Calculated properties

DFT-HSE06 run on orthorhombic tridymite (SiO2) in C222_1, #20, -1% strain applied along the [100] axis finished: mean electron effective mass = 0.54 electron masses [expt.: SiO2 (amorphous): electron mass = 0.5 m_e (film, tunnelling effective mass, thermally grown thin oxide, Fowler-Nordheim tunnelling)]
OFR2 run on C15 TaCo2 in Fd-3m, #227 finished: calculated band gap = 0.00 eV
optPBE-vdW run on K2LiSb in Cmcm, #63 finished: volume = 35.8 Å³ per atom
DFT-r2SCAN run on MgTe2O5 in C2/c finished: mean electron effective mass = 0.62 electron masses
MACE-MPA-0 (machine-learned potential) run on W3Mo3Ni2 in P4mm, #99 finished: formation energy = 0.11 eV per atom
DFT-PBEsol run on Mg2CdZnS4 in P3m1, P3m1 order with 40% unlike pairs finished: energy relative to the P3m1 order with 20% unlike pairs = 0.719 meV/atom
DFT-r2SCAN run on Al3B3N3P2As in P1, #1 finished: density = 3.399 g/cm³, mean distance to the nearest neighbour = 1.755 Å, lattice constant a = 5.631 Å, lattice constant b = 6.429 Å, lattice constant c = 7.928 Å
MS1 run on Rb3TaTe4 in I-43m, +1.2% biaxial strain in the (001) plane finished: mean electron effective mass = 0.87 electron masses
DFT-r2SCAN run on Ga5AsSb4 in I-4, #82 finished: formation energy = -0.27 eV per atom
DFT-r2SCAN run on Fe7Co3PdNi3 in P4mm, +1.8% shear strain between [001] and [100] finished: density of states within about 0.4 eV of the Fermi level = 0.695 states/eV per atom, spin polarisation near the Fermi level = -59.74 %, largest spin moment on one atom = 3.010 μB
DFT-PBEsol run on Ag3SeO3F3 in R3, #146 finished: density of states within about 0.2 eV of the Fermi level = 0.836 states/eV per atom
AM05 run on La2Pt4InSi3 in P-4m2, #115 finished: calculated band gap = 0.00 eV
DFT-PBEsol run on Na4Cu2PSb in Amm2 finished: hole mass (harmonic mean over directions) = 0.471 m_e, shear modulus (Hill average) = 17.12 GPa, Young's modulus (Hill average) = 43.48 GPa, Poisson's ratio (Hill average) = 0.270, longitudinal speed of sound in a polycrystal = 3.904 km/s
DFT (LDA) run on Ag6CdGa in P4/mmm, on the lattice of Ag6ZnGa finished: density of states within about 0.2 eV of the Fermi level = 0.289 states/eV per atom
PET-OMat-S (machine-learned potential) run on Hf2Cu2AlSiAs2 in P-4m2, #115 finished: formation energy = -0.46 eV per atom
DFT-PBEsol run on Sr2AuAsO6 in C2/m, #12, +1.5% biaxial strain parallel to (010) finished: mean electron effective mass = 3.70 electron masses
DFT-PBEsol run on Ca2CrTaO6 in C2/m, #12 finished: largest spin moment on one atom = 2.564 μB
DFT-r2SCAN run on Pd8SbP2 in C2/m finished: lattice constant a = 7.371 Å, lattice constant b = 10.82 Å, lattice constant c = 4.388 Å, density = 10.16 g/cm³, mean distance to the nearest neighbour = 2.410 Å, β of the conventional cell = 104.8 °
MACE-MPA-0 (machine-learned potential) run on CuNbSe3 in C2/m, #12 finished: formation energy = -0.39 eV per atom
DFT-PBEsol run on Fe5RuPd4 in Cmmm, #65, -3% biaxial strain parallel to (100) (remark: doubtful) finished: energy relative to the unstrained cell = 21.53 meV/atom
r2SCAN+D3(BJ) run on C4H9NO4Se in Pc, #7, pressurized to 1.5 GPa (remark: doubtful) finished: mean electron effective mass = 2.12 electron masses
DFT-r2SCAN run on SrGe5Te6 in C2/m, #12 finished: volume = 29.2 Å³ per atom
SevenNet-0 (machine-learned potential) run on Fe4Co3 in I4/mmm, #139 finished: lowest optical phonon at the zone centre (negative if imaginary) = 92.52 cm⁻¹
r2SCAN+D3(BJ) run on ReSeTe in P6_3mc, #186 finished: lattice constant a = 3.543 Å, lattice constant c = 12.89 Å, density = 9.310 g/cm³, mean distance to the nearest neighbour = 2.572 Å